{"formula": "bond scission of PtI⁺ in vacuum leading to separated Pt⁺ and I", "xc": "ωB97M-V//ωB97X-D3(BJ)", "remark": "not checked against measurements; includes a large, rough spin-orbit shift; the ion may have a lower form", "dissociation energy at 0 K [eV]": 2.37}
{"formula": "gas-phase dissociative electron attachment e⁻ + GeMe3(SiCl3) → GeMe2(SiCl3) + CH3⁻", "xc": "B2GP-PLYP-D3(BJ)//ωB97X-D3(BJ)", "remark": "not checked against measurements", "thermochemical threshold at 0 K [eV]": 3.35}